First-principles data

TaTc2Si (tantalum technetium silicide) (Fm-3m, cubic) by r²SCAN → bulk modulus 274 GPa
Cu3BO3 (R-3c) by r²SCAN → bulk modulus 92 GPa
CaRh2Zn3 (P6/mmm) by r²SCAN → bulk modulus 110 GPa
cubic perovskite CsHgF3 (Pm-3m) by r²SCAN → bulk modulus 60 GPa